Al on Hf's site next to N on O's site in monoclinic HfO2 (space group P21/c) (charge -1, spin 1/2, on the O site with 3 Hf at a mean 2.08 Å, about C1 symmetry) was studied in r2SCAN on HSE06 geometries (remark: this charge is never the stable one), where its total aluminum spin population equals -0.01 electrons, its total hafnium spin population equals 0.00 electrons, its total nitrogen spin population equals 0.86 electrons and its total oxygen spin population equals 0.14 electrons.